DFT results

rock-salt yttrium monoarsenide [Fm-3m] was studied in PET-OMat-S (machine-learned potential) (remark: without LO-TO splitting), where its highest zone-center phonon equals 165 cm⁻¹.